compound  system  theory  remark  initial-state O 1s binding-energy shift (relative to its element's mean in the defect-free film) [eV]  initial-state O 1s binding-energy shift (relative to the same atom without the defect) [eV]
amorphous InGaZnO4  O atom (bonded to 1 In and 2 Ga; 1.95 Å from the defect) at interstitial H (charge -1; as a hydroxyl; nearest metals Zn at 2.4 Å, Zn at 2.5 Å, Ga at 2.5 Å, Ga at 2.5 Å and In at 2.8 Å)  r²SCAN  not checked against measurements; a learned potential made the glass; metals trap two of the electrons, and in HSE06 such forms are almost never as stable as charge +1; without the cell's charged background, about 0.2 eV higher per unit of positive charge; with the core hole its sign may differ  0.26  0.13